SrCu3Sn4O12 (Im-3) was studied in revTPSS (remark: doubtful: it includes the strain energy of another functional's geometry), where its heat of formation equals -1.53 eV atom⁻¹.
K2MgC2O6 (R-3m) was studied in LDA (remark: doubtful: it includes the strain energy of another functional's geometry), where its heat of formation equals -2.19 eV atom⁻¹.
Within r2SCAN, RuInF6 (R-3m) (remark: not the ground state) is found to have a heat of formation of -2.01 eV atom⁻¹.
Cu2SiSe3 (P2_1/c) was studied in PBEsol, where its heat of formation equals -0.23 eV atom⁻¹.
Within r2SCAN, CaGaPb (P6_3/mmc) is found to have a heat of formation of -0.52 eV atom⁻¹.
UFeGa5 (P4/mmm) was studied in PET-OMat-S (machine-learned potential), where its heat of formation equals -0.27 eV atom⁻¹.
Within GAM, Zn2Cd2S2SeTe (Aem2) is found to have a heat of formation of -0.49 eV atom⁻¹.
Within MACE-MPA-0 (machine-learned potential), Pd6Ni2AgSn3 (C2/m) is found to have a heat of formation of -0.34 eV atom⁻¹.
Within SCAN+rVV10, Cd5Cu (Cmmm) (remark: doubtful: it includes the strain energy of another functional's geometry) is found to have a heat of formation of 0.09 eV atom⁻¹.
Y3ScAl4 (Im-3m) was studied in TPSS (remark: doubtful: it includes the strain energy of another functional's geometry), where its heat of formation equals -0.41 eV atom⁻¹.
Within LDA, TaW3S7Te (P3m1) (remark: doubtful: it includes the strain energy of another functional's geometry) is found to have a heat of formation of -0.93 eV atom⁻¹.
Ti4C3As (R-3m) was studied in r2SCAN, where its heat of formation equals -1.02 eV atom⁻¹.
Within PBEsol, AgPtAu6 (I4/mmm) is found to have a heat of formation of -0.01 eV atom⁻¹.
NiAg3 (P63/mmc) was studied in vdW-DF2, where its heat of formation equals 0.17 eV atom⁻¹.
ZrAuAl (Imma) was studied in PET-MAD-S 1.6 (machine-learned potential), where its heat of formation equals -0.63 eV atom⁻¹.
Within LDA, ScRu2Co (P4/mmm) is found to have a heat of formation of -0.05 eV atom⁻¹.
Sc2Ag (I4/mmm) was studied in r2SCAN+rVV10 (remark: doubtful: it includes the strain energy of another functional's geometry), where its heat of formation equals -0.14 eV atom⁻¹.
V4Ru4Zn3Cu (I4mm) was studied in r2SCAN-L (remark: doubtful: it includes the strain energy of another functional's geometry), where its heat of formation equals -0.25 eV atom⁻¹.
Pt2TaTe6 (C2/m) was studied in r2SCAN+rVV10, where its heat of formation equals -0.31 eV atom⁻¹.
Ag3PtGa3Ge2 (P-62m) was studied in LDA (remark: doubtful: it includes the strain energy of another functional's geometry), where its heat of formation equals 0.00 eV atom⁻¹.
Within r2SCAN+rVV10, C7H5AtO2 (P2_1) is found to have a heat of formation of -0.20 eV atom⁻¹.
TiZrPtS6 (P3m1) was studied in HSE06+D3(BJ) (remark: doubtful: it includes the strain energy of another functional's geometry), where its heat of formation equals -1.27 eV atom⁻¹.
Within HSE06, Ti4MnAu3 (P4/mmm) (remark: doubtful: it includes the strain energy of another functional's geometry) is found to have a heat of formation of -0.23 eV atom⁻¹.
MgZnSe2 (I-42d) was studied in MACE-MPA-0 (machine-learned potential), where its heat of formation equals -0.98 eV atom⁻¹.